GGA-PBE gives P on the Se site (P(Se)) in Cd₂Mg₂SeTe₃ (Amm2) (substitution level 1/4) a substitution energy of 2.3 eV.